Computed values

PdTiTe4 [P2/m]; r²SCAN+rVV10; layer-to-layer distance in the crystal: 6.06 Å; shortest interlayer contact: 3.57 Å
InPaBr6 [C2/m]; r²SCAN+rVV10; layer-to-layer distance in the crystal: 5.60 Å; shortest interlayer contact: 3.78 Å
AgPd2AuF8 [P-1]; r²SCAN+rVV10; layer-to-layer distance in the crystal: 2.98 Å; shortest interlayer contact: 2.71 Å
Mn(OH)Br [C2/m]; r²SCAN+U+rVV10; layer-to-layer distance in the crystal: 5.59 Å; shortest interlayer contact: 2.74 Å
Ta2RhSe6 [C2/m]; r²SCAN+rVV10; layer-to-layer distance in the crystal: 6.28 Å; shortest interlayer contact: 3.52 Å
NbTe3 [Cmcm]; r²SCAN+rVV10; layer-to-layer distance in the crystal: 6.77 Å; shortest interlayer contact: 3.94 Å
Ba2MgPd2Al [Ibam]; r²SCAN+rVV10; layer-to-layer distance in the crystal: 8.71 Å; shortest interlayer contact: 4.28 Å
MnS2 [P-3m1]; r²SCAN+rVV10; layer-to-layer distance in the crystal: 5.68 Å; shortest interlayer contact: 3.56 Å
CoBrF [C2/m]; r²SCAN+U+rVV10; layer-to-layer distance in the crystal: 5.44 Å; shortest interlayer contact: 3.52 Å
PaHfSe4 [C2/m]; r²SCAN+rVV10; layer-to-layer distance in the crystal: 6.20 Å; shortest interlayer contact: 3.76 Å
MoNCl3 [P-1]; r²SCAN+rVV10; layer-to-layer distance in the crystal: 6.71 Å; shortest interlayer contact: 3.30 Å
BaSrNiGe [R3m]; r²SCAN+rVV10; layer-to-layer distance in the crystal: 8.47 Å; shortest interlayer contact: 4.95 Å
In2VBr5 [Fmm2]; r²SCAN+U+rVV10; layer-to-layer distance in the crystal: 4.91 Å; shortest interlayer contact: 3.40 Å
SrCa2Cu2 [Cmc21]; r²SCAN+rVV10; layer-to-layer distance in the crystal: 11.21 Å; shortest interlayer contact: 4.06 Å
GaSnS3 [P21]; r²SCAN+rVV10; layer-to-layer distance in the crystal: 9.79 Å; shortest interlayer contact: 3.70 Å
NbS2Cl2 [C2/m]; r²SCAN+rVV10; layer-to-layer distance in the crystal: 6.23 Å; shortest interlayer contact: 3.48 Å
PuSn2F8 [C2/m]; r²SCAN+rVV10; layer-to-layer distance in the crystal: 6.45 Å; shortest interlayer contact: 2.61 Å
Pd3RhTe8 [C2/m]; r²SCAN+rVV10; layer-to-layer distance in the crystal: 5.21 Å; shortest interlayer contact: 3.32 Å
AlGeTe3 [Cmc21]; r²SCAN+rVV10; layer-to-layer distance in the crystal: 10.72 Å; shortest interlayer contact: 4.03 Å
As2Se3 [P-1]; r²SCAN+rVV10; layer-to-layer distance in the crystal: 5.03 Å; shortest interlayer contact: 3.43 Å
RbH2SBr [Pmma]; r²SCAN+rVV10; layer-to-layer distance in the crystal: 5.77 Å; shortest interlayer contact: 2.50 Å
SrCaN [C2/m]; r²SCAN+rVV10; layer-to-layer distance in the crystal: 6.71 Å; shortest interlayer contact: 4.55 Å
PdTe2Se2 [C2/m]; r²SCAN+rVV10; layer-to-layer distance in the crystal: 6.54 Å; shortest interlayer contact: 3.75 Å
C14H18MgO6 [P21/c]; r²SCAN+rVV10; layer-to-layer distance in the crystal: 7.47 Å; shortest interlayer contact: 2.28 Å
InCmBr6 [C2]; r²SCAN+rVV10; layer-to-layer distance in the crystal: 6.33 Å; shortest interlayer contact: 3.84 Å
C8H6CdClN3O3S [P21]; r²SCAN+rVV10; layer-to-layer distance in the crystal: 5.91 Å; shortest interlayer contact: 2.18 Å
CaSbSe2F [P4/nmm]; r²SCAN+rVV10; layer-to-layer distance in the crystal: 14.13 Å; shortest interlayer contact: 3.53 Å
Ta3TeBr7 [Cm]; r²SCAN+rVV10; layer-to-layer distance in the crystal: 6.73 Å; shortest interlayer contact: 3.68 Å
Nb3SeBr4Cl3 [P3m1]; r²SCAN+rVV10; layer-to-layer distance in the crystal: 6.30 Å; shortest interlayer contact: 3.49 Å
Ti2Se3S [P-3m1]; r²SCAN+rVV10; layer-to-layer distance in the crystal: 6.04 Å; shortest interlayer contact: 3.57 Å
AgSnAsSe3 [P21/m]; r²SCAN+rVV10; layer-to-layer distance in the crystal: 8.04 Å; shortest interlayer contact: 2.95 Å
Pt2Te [Cmcm]; r²SCAN+rVV10; layer-to-layer distance in the crystal: 8.02 Å; shortest interlayer contact: 3.70 Å